Q: What does r2SCAN meta-GGA give for cubic hafnium carbide (Fm-3m) (in tension along [111], other stresses relaxed) (remark: past the first instability in r2SCAN)?
A: The shortest Hf-C distance (among the unstrained crystal's neighbours, at the highest stress) is 2.56 Å and the longest Hf-C distance (among the unstrained crystal's neighbours, at the highest stress) is 2.56 Å.